Computed values

transition-state theory on r2SCAN+rVV10 run on a-SiO2 with a surface OH coverage of 4.1 per nm², bis(ethylcyclopentadienyl)ruthenium adsorbed on a full inhibitor layer of trimethoxy(phenyl)silane (bound by SiPh(OMe)3 + H* → SiC8H11O2* + CH4O; 2.1 per nm²), 1.45 nm² surface unit cell, gas-phase pressure of 10 Pa (remark: not checked against measurements; one patch of a glass that a learned potential made; the slab has a lower form; with estimated vibrations) finished: log10 of the equilibrium fractional coverage by the intact molecule, ignoring reactions (250 °C) = -8.1